PBE predicts that Nb1 O8 Ti1 V2 (space group Pmmm, no. 47) (uniaxially strained by +0.8% along [100]) has an a of 2.980 angstrom, a unit-cell parameter b of 6.559 angstrom, a cell length c of 6.618 angstrom, a ρ of 4.758 g/cm^3, a mean distance to the closest neighbouring atom of 1.978 angstrom and a minimum first-shell coordination distance d_min of O of 1.969 angstrom. rev-vdW-DF2 gives ordered GeS0.5Se0.25Te0.25 (space group Pm, no. 6) (ordered Pm structure with 22% unlike-atom pairs) an a of 4.443 angstrom, a unit-cell parameter b of 3.873 angstrom, a cell length c of 10.89 angstrom, a ρ of 4.972 g/cm^3 and a mean distance to the closest neighbouring atom of 2.532 angstrom. In the lab, unstrained ZrO2 (tetragonal, P42/nmc) shows a = 5.11 Å (face-centred fluorite-type cell) and a density of 6.1 g/cm³. PBEsol gives tetragonal zirconia (uniaxially strained by +2.4% along [001]) an a of 3.578 angstrom, a cell length c of 5.300 angstrom, a ρ of 6.031 g/cm^3, a mean distance to the closest neighbouring atom of 2.067 angstrom, a minimum first-shell coordination distance d_min of Zr of 2.067 angstrom and a first-shell Zr bond distance (max.) of 2.067 angstrom. PBEsol predicts that BaNi2As2 (space group C2/m) (-1.2% biaxial strain in the (001) plane) has an a of 11.95 angstrom, a unit-cell parameter b of 4.063 angstrom, a cell length c of 4.177 angstrom, a ρ of 7.009 g/cm^3, a mean distance to the closest neighbouring atom of 2.525 angstrom and a minimum first-shell coordination distance d_min of Ba of 3.347 angstrom. PBE predicts that ordered Sn0.1Si0.4Ge0.5 (space group I-4m2, no. 119) has an a of 4.037 angstrom, a cell length c of 28.68 angstrom, a ρ of 4.221 g/cm^3 and a mean distance to the closest neighbouring atom of 2.458 angstrom. r²SCAN+rVV10 gives Ge2Ga2Te5 (space group P-3m1) an a of 4.088 angstrom, a cell length c of 16.77 angstrom, a ρ of 6.313 g/cm^3, a mean distance to the closest neighbouring atom of 2.814 angstrom, a minimum first-shell coordination distance d_min of Te of 2.715 angstrom and a first-shell Te bond distance (max.) of 3.066 angstrom. PBE predicts that Hf1 O4 Sn1 (space group P-4m2, no. 115) (at a pressure of 20 GPa) has an a of 3.505 angstrom, a cell length c of 5.147 angstrom, a ρ of 9.484 g/cm^3, a mean distance to the closest neighbouring atom of 2.022 angstrom and a mean distance d_avg of the 4 nearest atoms from the Sn site of 2.026 angstrom. PBE predicts that Ca1 Cu1 F3 (space group P2/m, no. 10) has an a of 4.367 angstrom, a unit-cell parameter b of 3.663 angstrom, a cell length c of 5.900 angstrom, a ρ of 2.944 g/cm^3, a mean distance to the closest neighbouring atom of 1.989 angstrom and a β angle of the conventional unit cell of 106.3 deg. PBE gives V3Hf2Ta3C8 (space group Pm) an a of 6.260 angstrom, a unit-cell parameter b of 4.428 angstrom, a cell length c of 6.993 angstrom, a ρ of 11.00 g/cm^3, a mean distance to the closest neighbouring atom of 2.147 angstrom and a β angle of the conventional unit cell of 116.6 deg. PBE gives Ge1 N4 Si2 (space group Pm, no. 6) ((001) plane strained biaxially by +1%) an a of 7.888 angstrom, a unit-cell parameter b of 3.025 angstrom, a cell length c of 7.818 angstrom, a ρ of 3.802 g/cm^3, a mean distance to the closest neighbouring atom of 1.768 angstrom and a minimum first-shell coordination distance d_min of Ge of 1.839 angstrom. PBEsol predicts that BaSrIrO4 (space group I4mm) (+0.8% biaxial strain in the (001) plane) has an a of 3.976 angstrom, a cell length c of 12.84 angstrom, a ρ of 7.874 g/cm^3, a mean distance to the closest neighbouring atom of 2.154 angstrom, a minimum first-shell coordination distance d_min of O of 1.993 angstrom and a first-shell O bond distance (max.) of 2.066 angstrom. r2SCAN gives As2 Bi1 Cd3 N1 (space group P-6m2, no. 187) (at a pressure of 6 GPa) an a of 4.260 angstrom, a cell length c of 10.84 angstrom, a ρ of 6.920 g/cm^3, a mean distance to the closest neighbouring atom of 2.411 angstrom, a minimum first-shell coordination distance d_min of N of 2.366 angstrom and a first-shell N bond distance (max.) of 2.459 angstrom. PBEsol predicts that Br1 In2 Ni3 P1 (space group R3m, no. 160) ((0001) plane strained biaxially by +2%) has an a of 5.468 angstrom, a cell length c of 13.59 angstrom, a ρ of 7.311 g/cm^3, a mean distance to the closest neighbouring atom of 2.332 angstrom, a minimum first-shell coordination distance d_min of Br of 2.349 angstrom and a first-shell Br bond distance (max.) of 2.349 angstrom. r²SCAN+D3(BJ) predicts that H2O (space group P42nm) (remark: doubtful) has an a of 3.349 angstrom. PBE predicts that a sheet of HfZrS4 (+3.6% uniaxial strain along a shortest lattice vector) has an a of 3.807 angstrom, a unit-cell parameter b of 6.317 angstrom, a mean distance to the closest neighbouring atom of 2.556 angstrom, a z_max − z_min of the atomic positions of 2.845 angstrom, a minimum first-shell coordination distance d_min of S of 2.548 angstrom and a first-shell S bond distance (max.) of 2.596 angstrom. Measurements on unstrained TiO2 (rutile, P42/mnm) find a = 4.58 Å and a density of 4.24 g/cm³ (specific gravity). r2SCAN predicts that rutile titanium dioxide ((001) plane strained biaxially by -1%) has an a of 4.551 angstrom, a cell length c of 2.973 angstrom, a ρ of 4.307 g/cm^3, a mean distance to the closest neighbouring atom of 1.949 angstrom, a minimum first-shell coordination distance d_min of O of 1.949 angstrom and a first-shell O bond distance (max.) of 1.958 angstrom. PBE gives ordered ZnS0.75Se0.25 (space group P3m1, no. 156) ((0001) plane strained biaxially by +1%) an a of 3.939 angstrom, a cell length c of 25.38 angstrom, a ρ of 4.252 g/cm^3, a mean distance to the closest neighbouring atom of 2.376 angstrom, a minimum first-shell coordination distance d_min of S of 2.355 angstrom and a first-shell S bond distance (max.) of 2.394 angstrom. PBEsol gives In2 P3 Tl1 (space group P3m1, no. 156) (uniaxially strained by +1.5% along [1-100]) an a of 4.229 angstrom, a cell length c of 10.23 angstrom, a ρ of 5.582 g/cm^3, a mean distance to the closest neighbouring atom of 2.557 angstrom, a minimum first-shell coordination distance d_min of P of 2.544 angstrom and a first-shell P bond distance (max.) of 2.601 angstrom. PBEsol predicts that Li2 O6 W1 Zr1 (space group R3, no. 146) has an a of 5.158 angstrom, a cell length c of 13.85 angstrom, a ρ of 6.010 g/cm^3 and a mean distance to the closest neighbouring atom of 1.946 angstrom. r2SCAN gives strontium iron niobate (space group P4/mmm, no. 123) ((110) plane strained biaxially by +4.5%) an a of 3.998 angstrom, a cell length c of 8.420 angstrom, a ρ of 5.196 g/cm^3, a mean distance to the closest neighbouring atom of 2.140 angstrom, a minimum first-shell coordination distance d_min of Nb of 1.989 angstrom and a first-shell Nb bond distance (max.) of 1.999 angstrom. r2SCAN gives Zn2GaIn3O8 (space group R-3m) (-1.2% biaxial strain in the (0001) plane) an a of 6.176 angstrom, a cell length c of 15.26 angstrom, a ρ of 6.649 g/cm^3, a mean distance to the closest neighbouring atom of 2.032 angstrom, a minimum first-shell coordination distance d_min of Zn of 1.967 angstrom and a first-shell Zn bond distance (max.) of 2.022 angstrom. r²SCAN+rVV10 predicts that Cu1 O4 Sn2 Zn1 (space group P4mm, no. 99) (at a pressure of 2 GPa) has an a of 3.785 angstrom, a cell length c of 7.565 angstrom, a ρ of 6.594 g/cm^3 and a mean distance to the closest neighbouring atom of 2.024 angstrom. PBE gives Ag3AuIn4N4I4 (space group C2) (-1.2% uniaxial strain along [010]) an a of 7.794 angstrom, a unit-cell parameter b of 12.84 angstrom, a cell length c of 7.997 angstrom, a ρ of 6.407 g/cm^3, a mean distance to the closest neighbouring atom of 2.333 angstrom and a minimum first-shell coordination distance d_min of Au of 2.102 angstrom. PBE gives Co12 P7 Zr2 (space group P-6, no. 174) an a of 8.906 angstrom and a cell length c of 3.548 angstrom. PBEsol gives Hf1 N1 Ti1 (space group Cmmm, no. 65) ((100) plane strained biaxially by -1%) an a of 6.993 angstrom, a unit-cell parameter b of 7.433 angstrom, a cell length c of 3.096 angstrom, a ρ of 9.922 g/cm^3, a mean distance to the closest neighbouring atom of 2.115 angstrom and a minimum first-shell coordination distance d_min of N of 2.083 angstrom. r2SCAN predicts that ordered Ta0.5Nb0.5MoAl6 (space group Pmmm, no. 47) has an a of 3.791 angstrom, a unit-cell parameter b of 7.660 angstrom, a cell length c of 8.412 angstrom, a ρ of 5.367 g/cm^3, a mean distance to the closest neighbouring atom of 2.684 angstrom and a minimum first-shell coordination distance d_min of Mo of 2.632 angstrom. PBE+U gives Co1 F7 K1 Zr1 (space group Cmcm, no. 63) an a of 6.604 angstrom, a unit-cell parameter b of 10.78 angstrom and a cell length c of 8.235 angstrom. PBEsol gives La2 Ni1 Sb4 Zn1 (space group P-4m2, no. 115) ((110) plane strained biaxially by -1.6%) an a of 4.312 angstrom, a cell length c of 10.16 angstrom, a ρ of 7.816 g/cm^3, a mean distance to the closest neighbouring atom of 2.867 angstrom, a minimum first-shell coordination distance d_min of Ni of 2.648 angstrom and a first-shell Ni bond distance (max.) of 2.648 angstrom. PBE gives Cd2HgS2Se (space group P3m1) (+1.6% biaxial strain in the (0001) plane) an a of 4.332 angstrom, a cell length c of 10.33 angstrom, a ρ of 5.625 g/cm^3, a mean distance to the closest neighbouring atom of 2.608 angstrom, a minimum first-shell coordination distance d_min of S of 2.576 angstrom and a first-shell S bond distance (max.) of 2.610 angstrom. PBE gives Ge7 Si3 Sn2 (space group P3m1, no. 156) an a of 4.109 angstrom, a cell length c of 20.38 angstrom, a ρ of 4.627 g/cm^3 and a mean distance to the closest neighbouring atom of 2.482 angstrom. PBEsol gives ordered Sr0.5Ca0.5TaO3 (space group I-42m, no. 121) (at a pressure of 12 GPa) an a of 5.466 angstrom, a cell length c of 7.966 angstrom, a ρ of 8.171 g/cm^3, a mean distance to the closest neighbouring atom of 2.086 angstrom and a mean distance d_avg of the 6 nearest atoms from the Ta site of 1.987 angstrom. PBE predicts that Ca2CdZnS4 (space group P4/mmm) has an a of 5.544 angstrom, a cell length c of 5.550 angstrom, a ρ of 3.759 g/cm^3 and a mean distance to the closest neighbouring atom of 2.772 angstrom.